Fe3NiO12Sr4 in Im-3m, cubic
functional: r²SCAN+U
mean Sr Bader volume: 14.9 Å³
mean Ni Bader volume: 7.4 Å³
mean Fe Bader volume: 6.5 Å³
mean O Bader volume: 11.6 Å³

CoCsPu2S4 in Cmcm, orthorhombic
functional: r2SCAN meta-GGA
unsigned on-site spin magnetic moment (Co, w/ SOC): 1.91 μ_B
unsigned on-site spin magnetic moment (Pu, w/ SOC): 4.60 μ_B

Au2In9Sr3 in Immm, orthorhombic
functional: r2SCAN meta-GGA
spectral width of the hyperbolic regime: 0.00 eV
average interband ε₂ between 800 and 2500 nm: 48

Ga2Rh3V in P4/mmm, tetragonal
functional: r2SCAN meta-GGA
Ga quadrupolar coupling magnitude: 8.41 MHz
highest nuclear quadrupole resonance frequency of gallium: 4.20 MHz